compound; symmetry; system; functional; remark; result
low-density amorphous InGaZnO4 (5.24 g/cm³); -; "O atom (bonded to 2 Ga and 1 Zn; 3.14 Å from the defect) at an O vacancy holding one H (charge -1; as H on metal; the missing O was bonded to 2 In, 1 Ga and 1 Zn; nearest metals Zn at 1.8 Å, Ga at 1.9 Å, In at 2.0 Å, In at 2.6 Å and In at 3.8 Å)"; HSE06 on r2SCAN geometries; "such values missed their lab check; a learned potential made the glass; it may ionize in a larger cell; metals trap two of the electrons, and in HSE06 such forms are almost never as stable as charge +1"; C_Q(¹⁷O) 5.13 MHz
reaction HCl* + O* → OH* + Cl* on Si-terminated C54-TiSi2(111); -; -; r2SCAN+rVV10//rev-vdW-DF2; "the same calculation in rev-vdW-DF2 missed its lab check; a lower minimum lies just before the saddle; the top lies below the separated reactants or products"; E_act vs. separately adsorbed reactants -0.03 eV
the aqueous cleavage of the Si-O bond of SiF3-OSiH3 (a cluster model of SiO2) by water (helped by NH3); -; 3 further explicit waters, etchant at 1 mol/L, associative path; r2SCAN-D4/SMD//B3LYP-D4; "this method missed its lab check; the change with temperature is unreliable"; log10 of the Eyring rate constant per bond (s⁻¹) at 80 °C and 1 M etchant 5.8
reaction cyclo[C(CCH)CHCHCHCHCH]* → cyclo[C(CCH)CCHCHCHCH]* + H* on Mo(110) precovered with 10.7 O per nm²; -; 1.12 nm² cell; rev-vdW-DF2; "this method missed its lab check on clean surfaces' barriers; the layer has a lower arrangement that the search missed; the layer rearranges into a higher form than its reference, and a lower one may exist; any barrier to entering the layer is left out"; saddle-point energy with respect to the gaseous reactant -2.30 eV
MnP-type nickel monosilicide; -; F_i migration, path: the lowest for long-range travel along one line; PBEsol; "a rival form or path lies close; not checked against measurements"; "migration volume (positive if pressure raises the barrier) -2.5 Å3; strain derivative of the migration barrier for biaxial strain in the (001) plane (tensile positive) 16 meV/%; strain derivative of the migration barrier for uniaxial stress along [100] (tensile strain positive) 22 meV/%"
GaN (wurtzite); -; (0001) film at -2% biaxial strain; r2SCAN+rVV10; -; "average Born effective charge of Ga perpendicular to the c axis 2.60 e; average Born effective charge of Ga along the c axis 2.76 e; average Born effective charge of N perpendicular to the c axis -2.60 e; average Born effective charge of N along the c axis -2.76 e"
non-crystalline SiO2 with 4.1 surface OH groups per square nanometer; -; "reaction O-H* + Ru(tmm)(CO)3 → O-Ru(CO)3(tmm·H)* (Ru(tmm)(CO)3 = tricarbonyl(trimethylenemethane)ruthenium) at a full inhibitor layer of benzotriazole (bound by benzotriazole + OH* → C6H4N3* + H2O; 2.1 per nm²), less one molecule per cell,, 1.45 nm² cell, gas at 10 Pa"; transition-state theory on rev-vdW-DF2//r2SCAN+rVV10; "not checked against measurements; a lower path may exist; one patch of a glass that a learned potential made; the product can fall back, so it assumes a further step that takes 1 s; the reference layer relaxed to a lower form; the slab has a lower form; with estimated vibrations"; "log10(r_net / s⁻¹) per site at 150 °C, competing reactions neglected -11.3; log10(r_net / s⁻¹) per site at 250 °C, competing reactions neglected -9.7; log10(r_net / s⁻¹) per site at 350 °C, competing reactions neglected -10.3"
beta-trisilicon tetranitride; P63/m; Cr at the Si position (Cr_Si), neutral, 2 unpaired electrons, 1e20 defects/cm³, 300 K, relaxation-time approximation; r2SCAN + T-matrix and Boltzmann transport; "this method missed its lab check; leaves out scattering by the defect's spin or reorientation; this method makes the pure crystal's conductivity far too high"; "phonon frequency at 50% thermal conductivity accumulation 3.2 THz; phonon mean free path Λ corresponding to a normalized cumulative thermal conductivity of 50% 420 nm"
amorphous In-Ga-Zn-O (In:Ga:Zn = 3:1:2); -; "O atom (bonded to 2 In and 1 Zn; to 3 In and 1 Zn without the defect; 2.41 Å from the defect) at an O vacancy (charge +2; the missing O was bonded to 3 In and 1 Zn; nearest metals Zn at 1.9 Å, In at 2.3 Å, In at 2.4 Å, In at 2.6 Å and In at 3.4 Å)"; HSE06 on r2SCAN geometries; "such values missed their lab check; a learned potential made the glass; includes a lasting rearrangement of the glass"; C_Q(¹⁷O) 4.02 MHz
Langmuir–Hinshelwood step cyclo[C(CC)CHCHC(CH2)CHCH](a) + O(a) → cyclo[C(CC)CHCHC(CH)CHCH](a) + OH(a) over Ru(0001); -; -; rev-vdW-DF2; this method missed its lab check; E_act vs. separately adsorbed reactants 1.62 eV
amorphous In-Zn oxide (In:Zn = 1:1); -; "O atom (bonded to 4 Zn; to 1 In and 3 Zn without the defect; 2.85 Å from the defect) at interstitial H (charge -1; as a hydroxyl; nearest metals Zn at 2.4 Å, Zn at 2.6 Å, Zn at 2.7 Å, Zn at 2.7 Å and Zn at 2.9 Å)"; LAK on r2SCAN geometries; "such values missed their lab check; a learned potential made the glass; it may ionize in a larger cell; metals trap two of the electrons, and in HSE06 such forms are almost never as stable as charge +1; includes a lasting rearrangement of the glass"; C_Q(¹⁷O) 1.82 MHz
H-terminated Si0.5Ge0.5(100)-(2×1) with one H per dimer atom; -; etch step (*GeH)(*Si)2SiF + HF(g) + H2O(g) → (*GeH)(*Si)SiF2 + *SiH + H2O(g) (HF breaking the Si-Si back bond, with H2O as the proton's relay), at the Si that starts bonded to F at 1.62, Si at 2.35, Si at 2.36 and Ge at 2.46 Å, whose 2.36 Å bond breaks, 1.22 nm² cell; RPBE//r2SCAN+rVV10; "not checked against measurements; one random arrangement of the alloy"; "total adsorption energy of the two co-adsorbed reactants (negative for exothermic adsorption) -0.30 eV; E_rxn (non-interacting products minus non-interacting reactants) -0.47 eV; reaction energy before product desorption (relative to isolated reactants) -0.37 eV; desorption energy E_des of the volatile product -0.10 eV"
LiF(100); -; reaction Li* + F* + NH3(g) → Li vacancy + LiF(NH3)(g) at a top Li atom (originally bonded to 5 F), 1.18 nm² cell; HSE06-D3(BJ)//r2SCAN+rVV10; not checked against measurements; energy of the overall reaction per atom removed 3.32 eV
monoclinic (P21/c) ZrO2 with Gd on 12.5% and Si on 6.25% of cation sites and compensating vacancies on 3.12% of O sites; -; stress-free, one quasi-random Zr26Gd4Si2O62 cell; HSE06; -; "ε_r^S (static, mean) 19.3; smallest principal value of ε_r^S (static) 17.3; intermediate principal static κ at fixed strain 19.1; greatest principal value of the static relative permittivity tensor at zero strain change 21.5"
amorphous In-Zn oxide (In:Zn = 1:2); -; "In atom (bonded to 6 O; 3.40 Å from the defect) at interstitial H (charge -1; as a hydroxyl; nearest metals Zn at 2.3 Å, Zn at 2.4 Å, Zn at 2.5 Å, In at 2.8 Å and Zn at 3.0 Å)"; r2SCAN; "such values missed their lab check, which had only other elements; a learned potential made the glass; metals trap two of the electrons, and in HSE06 such forms are almost never as stable as charge +1"; "¹¹⁵In quadrupolar coupling constant C_Q 266 MHz; quadrupolar asymmetry 0.56"
hydroxylated monoclinic ZrO2(-111) slab carrying 4.5 bridging OH groups per square nanometer; -; "band of the O-H stretch of OH bonded to two Zr (the lower in wavenumber of 2 such; one mode per cell) at the reacting site after the step O-H* + HfCl4 → O-HfCl3* + HCl, 1.3 nm² cell"; r2SCAN+rVV10; "such values missed their lab check in r2SCAN+rVV10; the product may have lower forms"; "harmonic frequency 3711 1/cm; anharmonic wavenumber ν̃_anh (Morse approximation) 3520 1/cm; harmonic freq. (deuterated, H → D) 2701 1/cm"
Si dangling bond (backed by three N) with P in place of the Si near the interface of Si3N4 on the polar faces of GaN; -; 1.0 Å into the amorphous Si3N4 from interface 2, the N face, (000-1), of GaN against Si3N4; HISS; "one site in one model; not checked against measurements"; passivation reaction energy (negative if exothermic) exchanging atoms with black P and Si (Fermi level at mid-gap of GaN) 2.16 eV
amorphous In-Ga-Zn-O (In:Ga:Zn = 1:3:2); -; "Zn atom (bonded to 3 O and 1 H; to 4 O without the defect; 1.93 Å from the defect) at an O vacancy holding two H (charge +2; as one H on metal and a hydroxyl; the missing O was bonded to 1 In, 1 Ga and 2 Zn; nearest metals Ga at 1.7 Å, Zn at 2.1 Å, Zn at 2.3 Å, In at 2.8 Å and Ga at 3.5 Å)"; r2SCAN; "such values missed their lab check; a learned potential made the glass"; "QCC C_Q for Zn-67 40.5 MHz; quadrupolar asymmetry 0.40"
the reaction TiBr4(g) + 13/3 Al(CH3)3(g) + 13/2 H2(g) → Al3Ti(s) + 4/3 AlBr3(g) + 13 CH4(g); -; -; r2SCAN+rVV10//rev-vdW-DF2; this method missed its lab check, putting depositions too far uphill; "electronic energy change of the reaction, ΔE -10.21 eV; ΔG at 200 °C with each gas at 1 bar -9.33 eV; ΔG at 300 °C with each gas at 1 bar -9.37 eV; ΔG at 400 °C with each gas at 1 bar -9.36 eV"
iPr-amd adsorbed on Al-terminated θ-CuAl2(001); -; iPr-amd: N,N'-diisopropylacetamidinate; r2SCAN+rVV10//rev-vdW-DF2; the same calculation in rev-vdW-DF2 missed its lab check; formation energy w.r.t. CH4(g) + NH3(g) + H2(g) 5.66 eV
a single Ru adatom on Cu(111) with Mn in a quarter of its top layer; -; -; PBEsol; "functionals disagree on its spin; the added element's arrangement is assumed"; "d_min(adatom–Cu) at the saddle point of the lowest-energy hopping path 2.35 angstrom; height above the topmost atom of the clean surface at the saddle point of the lowest-barrier hop 1.64 angstrom; Bader charge at the saddle point of the lowest-barrier hop -0.12 e; adatom local spin magnetic moment, magnitude, by Hirshfeld analysis at the saddle of the minimum-barrier hop 1.92 μ_B"
hydroxylated monoclinic HfO2(001), with 7.6 bridging OH per nm²; -; reaction O-H* + InMe3 → O-InMe2* + CH4 (first ligand exchange), 1.06 nm² cell; RPBE//r2SCAN+rVV10; r2SCAN+rVV10 missed its lab check on barriers; "intrinsic activation energy (adsorbed state to transition state) 0.58 eV; transition-state energy relative to the separated reactants 0.77 eV; reverse barrier from the adsorbed products 1.62 eV; overall barrier height including desorption, max(E_j − E_i) over all states i and later states j 0.77 eV"
gas-phase reaction Ir(iPr-amd)(chd) → Ir(iPr-amd) + chd; -; chd: 1,3-cyclohexadiene, iPr-amd: N,N'-diisopropylacetamidinato; a collision-limit estimate on CCSD(T)//PBE0-D3(BJ); not checked against measurements; "upper limit of log10 k∞ (k∞ in s⁻¹) at 200 °C -25.8; upper limit of log10 k∞ (k∞ in s⁻¹) at 300 °C -17.7; upper limit of log10 k∞ (k∞ in s⁻¹) at 400 °C -12.0"
SiH3SiH* → SiH3* + SiH* on Si-terminated PtSi(011) (b < a < c); -; -; optB88-vdW//rev-vdW-DF2; the same calculation in rev-vdW-DF2 missed its lab check; forward activation barrier from the adsorbed reactant 0.50 eV